When Zr grain-boundary diffusion in fcc Rh along the Σ5 (210)[001] symmetric tilt boundary is calculated with r2SCAN (remark: this method missed its lab check), the Zr–V pair migration energy along [001] (Rh sites) is 2.11 eV, the Zr–V pair migration energy along [1-20] (Rh sites) is 2.41 eV, the Em^[001] (Zr interstitial/interstitialcy) is 1.76 eV and the Em^[1-20] (Zr interstitial/interstitialcy) is 2.16 eV.